First-principles data

Calculations on C on the N site in ZnBa2N2 [I4/mmm, No. 139] (at the defect's most favorable μ limit) with r²SCAN with HSE06 band edges yield a formation energy with Fermi level in mid gap of 3.46 eV.
Calculations on half-Heusler BiPdY(100) [F-43m, No. 216] (Pd-terminated, with YBi beneath, from the bulk band edges) with r2SCAN meta-GGA yield an ionization potential of 3.60 eV.
With HSE06 hybrid DFT, we obtain for Nd on the Pd site in PdSeO4 [C2/c, No. 15] (remark: 4f levels left out) a transition level above valence band (+1/-1) of 1.99 eV and a transition level below conduction band (+1/-1) of 1.31 eV.
Calculations on Te on the Sb site in half-Heusler PtScSb [F-43m, No. 216] (at the defect's most favorable μ limit) with r²SCAN with HSE06 band edges (remark: further charges may be stable) yield a formation energy with Fermi level at valence band top (charge +1) of 0.39 eV and a formation energy with Fermi level at valence band top (charge 0) of 1.28 eV.
Calculations on the (001) surface of α-FeP4 [P21/c] (ending in 2 P over Fe, from the bulk band edges) with HSE06 hybrid DFT yield an ionization potential of 5.70 eV.
Calculations on vanadium on the Cu site in Cu2AgPS4 [Pmn21, No. 31] (at the defect's most favorable μ limit) with r²SCAN with HSE06 band edges yield a formation energy with Fermi level at valence band top (charge -4) of 11.56 eV.
With r2SCAN meta-GGA, we obtain for AgRhS2O8(001) [C2/m, No. 12] (terminated by half a plane of Ag, with O beneath) an outer atoms move out from slab middle (Ag) of -0.28 Å.
Calculations on the Sn vacancy in SnB2O3F2 [P31m, No. 157] (at the defect's most favorable μ limit) with r²SCAN+rVV10 with HSE06 band edges (remark: further charges may be stable) yield a formation energy with Fermi level in mid gap of -0.46 eV.
With r2SCAN meta-GGA, we obtain for RuCaBa3O6(01-12) [R-3c, No. 167] (O-terminated, with BaCa beneath and, on the other side, O-terminated, with Ba beneath) a mean surface energy of 1.03 J/m² and a mean tensile surface stress averaged over directions of 0.5 N/m.
With r²SCAN+U, we obtain for V3IrO9(100) [C2/c, No. 15] (terminated by half a plane of Ir, with O beneath) an empty surface states below conduction bottom of 0.12 eV and a tensile surface stress averaged over directions of 0.3 N/m.
Calculations on the Ti vacancy in TiZrBa2O6 [Fm-3m, No. 225] with r²SCAN with HSE06 band edges (remark: further charges may be stable) yield a transition level above valence band (+1/0) of 1.15 eV, a transition level below conduction band (+1/0) of 2.72 eV, a transition level above valence band (0/-4) of 1.24 eV and a transition level below conduction band (0/-4) of 2.62 eV.
Calculations on AuAt [C2/m] with r²SCAN+rVV10 yield an exfoliation energy of 15.2 meV/Å², an exfoliation energy of 81 meV/atom, a layer ionisation energy of 4.37 eV and a layer electron affinity of 2.95 eV.
With r2SCAN meta-GGA, we obtain for P on Ge's site next to a vacancy of O in alpha-quartz GeO2 [P3121] (remark: P_Ge–v_O(0) is lower with its parts further apart) a transition level above valence band (+1/0) of 3.67 eV and a transition level above valence band (0/-1) of 4.01 eV.
With HSE06 hybrid DFT, we obtain for Al2CaO4(001) [P21/m, No. 11] (Ca-terminated, with 2 O beneath, from the bulk band edges) an ionization potential of 3.71 eV.
With HSE06 hybrid DFT, we obtain for β-SrGeP2O8(11-2) (O-terminated, with O and 2 O beneath, from the bulk band edges) an ionization potential of 9.08 eV.
With r²SCAN with HSE06 band edges, we obtain for Al on Sn's site in Cu2ZnSnSe3S [P1] (in the growth that favours it most) a formation energy with Fermi level in mid gap of 0.50 eV.